{"compound": "ordered InCl₀.₅I₀.₅", "space_group": "Amm2", "system": "under uniaxial strain of -1.5% in the [010] direction", "method": "HSE06@PBE", "computed min. direct gap [eV]": 1.703}
{"compound": "ordered Hf₀.₂₅Zr₀.₇₅O₂", "space_group": "I-42m", "method": "GGA-PBE", "a [Å]": 5.111, "c-axis lattice parameter [Å]": 10.54, "density [g/cm³]": 7.000, "average nearest-neighbor distance [Å]": 2.072, "smallest first-neighbour distance of hafnium [Å]": 2.063, "d_max from Hf to its first coordination shell [Å]": 2.063}
{"compound": "Pb₃S₂Se", "space_group": "P-3m1", "method": "PET-MAD-S 1.6 (machine-learned potential)", "C44 [GPa]": 40.21, "Poisson's ratio νH in the Hill approximation": 0.293, "longitudinal wave velocity of the polycrystalline aggregate [km s⁻¹]": 3.380, "polycrystalline shear wave velocity [km s⁻¹]": 1.828, "elastic Debye temperature θD [K]": 200.8}
{"compound": "In₅AlN₆", "space_group": "Cm", "method": "SevenNet-l3i5 (machine-learned potential)", "atomic volume [Å³/atom]": 15}
{"compound": "Sr₂TiSnO₆", "space_group": "P4/mmm", "method": "HSEsol", "computed Eg [eV]": 3.4}
{"compound": "XA-type Cr₂CoAl", "method": "PW91", "remark": "doubtful", "atomic volume [Å³/atom]": 12}
{"compound": "α-quartz GeO₂", "space_group": "P3₂21", "system": "under biaxial strain of +2% in the (10-10) plane", "method": "GGA-PBE", "c-axis lattice parameter [Å]": 5.881, "density [g/cm³]": 3.928, "average nearest-neighbor distance [Å]": 1.768, "smallest first-neighbour distance of germanium [Å]": 1.767, "d_max from Ge to its first coordination shell [Å]": 1.773, "εzz (z normal to the (10-10) plane) [%]": -1.360, "experiment": "unstrained GeO2 (hexagonal, P3121): density = 4.25 g/cm³ (298 K); unstrained GeO2 (trigonal, C8 type, P3121): a = 4.972, c = 5.684 Å"}
{"compound": "1T-PtSe₂", "space_group": "P-3m1", "method": "rev-vdW-DF2", "density of states N(E) averaged over approximately EF ± 0.2 eV [states/eV per atom]": 0.244}
{"compound": "ordered Ga₀.₅Al₀.₅", "space_group": "P-3m1", "system": "under biaxial strain of +3.6% in the (0001) plane", "method": "GGA-PBE", "atomic volume [Å³/atom]": 18}
{"compound": "Hg₆SeS₂Te₃", "space_group": "P31m", "system": "under biaxial strain of -2.25% in the (10-10) plane", "method": "Stillinger-Weber (force field)", "atomic volume [Å³/atom]": 29}
{"compound": "LaBiFe₂O₆", "space_group": "R32", "system": "2.5 GPa", "method": "GGA-PBEsol", "density of states N(E) averaged over approximately EF ± 0.2 eV [states/eV per atom]": 0.567, "spin polarization near the Fermi level [%]": -62.48, "maximum local spin moment [μ_B]": 2.578}
{"compound": "CoNiGe₂", "space_group": "Pmn2₁", "system": "[001], [010] shear strain component = +6.75%", "method": "GGA-PBEsol", "density of states N(E) averaged over approximately EF ± 0.2 eV [states/eV per atom]": 0.400, "E(ε) − E(0) [meV/atom]": 23.32, "τ_shear [GPa]": 8.459}
{"compound": "3R-CuYO₂", "system": "[0001], [1-100] shear strain component = +2.25%", "method": "PET-OMAD-S+D3(BJ) (machine-learned potential)", "E(ε) − E(0) [meV/atom]": 0.557, "τ_shear [GPa]": 0.375}
{"compound": "ordered Zr₀.₅Ti₀.₅S₂", "space_group": "P-3m1", "method": "MACE-MPA-0+D3(BJ) (machine-learned potential)", "remark": "without LO-TO splitting", "top zone-centre optical mode [cm-1]": 344}
{"compound": "CdZnIn₄O₈", "space_group": "F-43m", "method": "GGA-PBEsol", "remark": "without LO-TO splitting", "top zone-centre optical mode [cm-1]": 615}
{"compound": "Mg₂Ag₃In₃", "space_group": "P-6m2", "system": "under biaxial strain of -1.2% in the (0001) plane", "method": "LDA", "density of states N(E) averaged over approximately EF ± 0.2 eV [states/eV per atom]": 0.275, "E(ε) − E(0) [meV/atom]": 1.738, "average in-plane normal stress (+ tensile, − compressive) [GPa]": -1.234}